Formula	System	Theory	Result
the third transition state in the aqueous oxidation of the Ga-N bond of GaCl2(H2O)-NH2 (a cluster model of GaN) by Br2	3 further explicit waters, etchant at 1 mol/L, multistep oxidation; at this point: Ga-Br forms	B3LYP-D4/C-PCM	Ga–N(leaving group) distance 2.119 angstrom; absolute value of the imaginary frequency 51 cm-1; gallium–bromine separation along the forming bond 3.114 angstrom; angle of the bond being formed to the leaving-group bond 74 degrees
protolysis reaction GaF3(g) + HN(CH3)2(g) → Ga(N(CH3)2)F2(g) + HF(g)	-	ωB97X-D3(BJ)	length of the newly formed Ga–N bond in the first product 1.79 angstrom; Mayer's bond order for the new gallium-nitrogen bond in the first-listed product 1.23; Hirshfeld partial charge on the Ga atom of the first product 0.70 e; length of the newly formed H–F bond in the second product 0.93 angstrom; second-product Mayer bond order for the newly created H–F bond 0.97